Simulation summary

RaSnO3 (radium tin oxide) in Pm-3m
functional: r²SCAN
remark: without LO-TO splitting
highest-frequency Γ mode without LO–TO splitting: 556 cm⁻¹